First-principles data

At the r2SCAN+rVV10 level, I4/mmm TiAl3(112) on Pmc21 AlInN2(010) [wurtzite (10-10)] (remark: this method failed a lab check: work of separation) shows a work of separation of 2.30 J/m².